Calculated properties

| Crystal | Space group | System | Theory | Remark | Result |
|---|---|---|---|---|---|
| glassy InGaZnO4 | - | Zn atom (bonded to 4 O; 2.26 Å from the defect) at interstitial H (charge -1; as a hydroxyl; nearest metals Zn at 2.2 Å, Zn at 2.3 Å, Ga at 2.4 Å, In at 2.7 Å and In at 3.0 Å) | DFT-r2SCAN | such values missed their lab check; a learned potential made the glass; it may ionize in a larger cell; metals trap two of the electrons, and in HSE06 such forms are almost never as stable as charge +1; includes a lasting rearrangement of the glass | zinc-67 quadrupolar coupling C_Q 20.3 MHz; η (EFG) 0.70 |
| amorphous InZnO_x (In/Zn = 1/2) | - | O atom (bonded to 3 In and 2 Zn; 3.43 Å from the defect) at an O vacancy holding two H (charge +2; as one H on metal and a hydroxyl; the missing O was bonded to 2 In and 2 Zn; nearest metals Zn at 2.0 Å, In at 2.1 Å, In at 2.6 Å, Zn at 3.0 Å and Zn at 3.0 Å) | LAK on r2SCAN geometries | such values missed their lab check; a learned potential made the glass | ¹⁷O quadrupolar coupling constant C_Q -1.60 MHz |
| gas-phase reaction HfHCl3 → HfHCl2 + Cl | - | - | ωB97M-V//PBE0-D3(BJ) | not checked against measurements | BDE at 298 K 523.0 kJ/mol; free energy change ΔG for the reaction at 298 K, 1 bar 480 kJ/mol; free energy change ΔG for the reaction at 500 K, 1 bar 450 kJ/mol; free energy change ΔG for the reaction at 700 K, 1 bar 420 kJ/mol |
| free pair of neutral lithium and molybdenum atoms | - | lowest electronic state found, unrestricted calculation | scalar-relativistic r2SCAN | - | expectation value of S² at a separation of 0.8 Å 0.76; expectation value of S² at a separation of 0.9 Å 0.76; expectation value of S² at a separation of 1 Å 0.76; expectation value of S² at a separation of 1.1 Å 3.76; expectation value of S² at a separation of 1.2 Å 3.76; expectation value of S² at a separation of 1.3 Å 3.75 |
| wurtzite ZnO | - | vacancy–copper defect pair (V_Zn–Cu_Zn), charge -1, spin 1, about Cs symmetry, nucleus: O with 1 Cu at 1.82 Å and 2 Zn at 1.94 Å, 1.82 Å from the atom with the most spin | PBEsol on HSE06 geometries | - | a_iso(¹⁷O) -9.01 MHz; b(¹⁷O) in A∥ = a + 2b -18.9 MHz; ¹⁷O quadrupolar coupling constant CQ -2.64 MHz; atomic spin population (Voronoi partitioning) 0.331 electrons |
| a-Ga-Zn-O (Ga:Zn = 2:1) containing an H_i defect | - | structure 1, 168 atoms per cell | DD-PBE0 + transition-state theory with r2SCAN prefactors | a learned potential made the glass; the activation energy is too high, to judge by measurements | Ea from an Arrhenius fit of the defect diffusivity over 100–400 °C, charge state +1 1.33 eV; base-10 logarithm of the diffusivity prefactor D0 in cm²/s in the +1 charge state, 100–400 °C -0.3 |
| surface dissociation of adsorbed H2 to 2 adsorbed H atoms on the silicon-terminated (110) facet of Mo3Si | - | - | optB88-vdW//rev-vdW-DF2 | the same calculation in rev-vdW-DF2 missed its lab check; the top lies below the separated reactants or products | reaction barrier measured from the adsorbed reactant 0.25 eV; saddle-point energy with respect to the gaseous reactant -0.07 eV |
| amorphous SiO2 with a methylated surface, used as a model of SiOCH, having 2.8 Si-CH3 and 1.4 OH per square nanometer | - | reaction O-H* + HfCp2Me2 → O-Hf(C5H5)2Me* + CH4 (HfCp2Me2 = bis(cyclopentadienyl)dimethylhafnium), 1.45 nm² periodic slab, gas held at 10 Pa | transition-state theory on HSE06-D3(BJ)//r2SCAN+rVV10 | r2SCAN+rVV10 missed its lab check on sticking probabilities; one patch of a glass that a learned potential made; the slab may have a lower form | Arrhenius activation energy for reaction from the adsorbed state (250 °C) 0.40 eV; log10 of the rate constant from the adsorbed state in s⁻¹ at 250 °C 7.2; decadic logarithm of the reverse reaction rate constant, k in s⁻¹, at 250 °C -14.1; lg of the reactive collision probability at the surface at 250 °C -3.4 |
| N on O's site in amorphous In-Ga-Zn oxide (In:Ga:Zn = 1:1:2) | - | at an O site originally bonded to Zn at 1.97 Å, Zn at 2.07 Å, In at 2.13 Å, In at 2.29 Å | HISS | a learned potential made the glass; not checked against measurements, and a related check on crystals missed; one site in one model | reaction energy for filling the oxygen vacancy with ½N2 (charge state 0 → -1, Fermi level at the CBM, negative if favorable) -0.17 eV; reaction energy for filling the oxygen vacancy with ½N2 (charge state +2 → -1, Fermi level at the CBM, negative if favorable) -1.74 eV |
| clean CoSi2(111) with the surface stacking sequence Si/Co/Si | - | Xe atom (no bond to the surface) of reacted XeF2 (split into Xe (with no bond to the surface) and 2 × F (on Si)), adsorption density 0.91 nm⁻² | r2SCAN+rVV10 | other products may be lower | height above the topmost non-hydrogen atom of the adsorbate-free surface 3.5 Å |
| 8-cation-layer rutile (P42/mnm) SnO2(001) slab in vacuum | - | nothing adsorbed on either face | r2SCAN+rVV10 | not checked against measurements | cation interlayer distance d_1,2, counted from the surface and averaged over the two sides of the slab 1.255 Å; cation interlayer distance d_2,3, counted from the surface and averaged over the two sides of the slab 1.830 Å; cation interlayer distance d_3,4, counted from the surface and averaged over the two sides of the slab 1.453 Å; cation interlayer distance d_4,5, counted from the surface and averaged over the two sides of the slab 1.732 Å |
| rhombohedral YOF | R-3m | W on Y's site | DD-RSH-CAM | - | shortest W–O separation, defect charge +3 1.78 Å; W dopant offset from the lattice site at q = +3 0.29 Å; shortest W–O separation, defect charge +2 1.80 Å; W dopant offset from the lattice site at q = +2 0.25 Å; shortest W–O separation, defect charge +1 1.95 Å; W dopant offset from the lattice site at q = +1 0.16 Å |
| beta-Si3N4 | - | carbon–boron defect pair (C_N–B_Si), charge 0, on the N site with 3 Si at 1.73 Å, atom: B with 3 N at 1.58 to 1.63 Å and 1 C at 1.75 Å, part of the defect | r2SCAN ΔSCF | such values missed their lab check, which had only other elements | ΔEB(B 1s) relative to B_Si (q = -1) -0.04 eV; B 1s BE shift due to initial-state effects, relative to the B-on-Si defect at q = -1 0.12 eV; final-state contribution to the B 1s core-level shift relative to B on the Si site in charge state -1 -0.16 eV |
| tungstenite (WS2) | P63/mmc | nitrogen–nitrogen defect pair (N_S–N_S), 2H, expt. lattice, 0 charge state | DFT-r2SCAN | such values missed their lab check, which had only other elements | initial-state S 2p core-level shift ΔEB with respect to the perfect crystal for the atom at 3.7 Å from the defect centre -0.12 eV; initial-state S 2p core-level shift (CLS) in binding energy vs. pristine bulk, mean over 2 atoms 4.1 Å from the defect centre -0.09 eV; initial-state S 2p core-level shift (CLS) in binding energy vs. pristine bulk, mean over 2 atoms 4.2 Å from the defect centre -0.11 eV; initial-state S 2p core-level shift ΔEB with respect to the perfect crystal for the atom at 4.7 Å from the defect centre -0.08 eV; initial-state S 2p core-level shift ΔEB with respect to the perfect crystal for the atom at 4.9 Å from the defect centre -0.11 eV |
| N on O's site in amorphous In-Ga-Zn oxide (In:Ga:Zn = 1:4:1) | - | at an O site originally bonded to Ga at 1.81 Å, Ga at 1.91 Å, In at 2.12 Å | DD-PBE0 | a learned potential made the glass; not checked against measurements, and a related check on crystals missed; one site in one model | reaction energy for filling the oxygen vacancy with ½N2 (charge state 0 → -1, Fermi level at the CBM, negative if favorable) -1.04 eV; reaction energy for filling the oxygen vacancy with ½N2 (charge state +2 → -1, Fermi level at the CBM, negative if favorable) -1.16 eV |
| monoclinic HfO2 (P21/c) with uncompensated O vacancies on 1.56% of O sites | - | σ = 0, Hf32O63 supercell | DFT (LDA) | not checked against measurements | calculated bandgap (counting any defect levels) 1.46 eV |